Calculated properties

When NbAsP (P4/nmm, #129) is calculated with DFT-r2SCAN, the ρ(300 K) is 47 μΩ cm.

When Ta2NbWMo2 (Cmmm, #65) is calculated with DFT-r2SCAN, the ρ(300 K) is 5 μΩ cm.

We ran DFT-PBEsol on MgAgZn (Imma, #74) and found that its ρ(300 K) is 8 μΩ cm.

When Nb3MoCN2 (Immm) is calculated with DFT-PBEsol, the ρ(300 K) is 27 μΩ cm.

When Sc2ZrN3 (Immm) is calculated with DFT-r2SCAN, the ρ(300 K) is 11 μΩ cm.

When WMo2Ru5 (Fmm2, #42) is calculated with DFT-PBEsol, the ρ(300 K) is 25 μΩ cm.

When Ti2MoB6 (P6/mmm, #191) is calculated with DFT-PBEsol, the ρ(300 K) is 12 μΩ cm.

We ran DFT-r2SCAN on Mo2Ru4CuAl (R-3m, #166) and found that its ρ(300 K) is 34 μΩ cm.

We ran DFT-PBEsol on La2PtAu (Amm2, #38) and found that its ρ(300 K) is 26 μΩ cm.

We ran DFT-PBEsol on YZrSnC (P-3m1, #164) (remark: doubtful) and found that its ρ(300 K) is 34 μΩ cm.

When Sr2AuGe (Amm2, #38) (at the lattice parameters of Sr2IrGe) is calculated with DFT-r2SCAN, the ρ(300 K) is 57 μΩ cm.

We ran DFT-PBEsol on TaV3C2N2 (P3m1, #156) and found that its ρ(300 K) is 69 μΩ cm.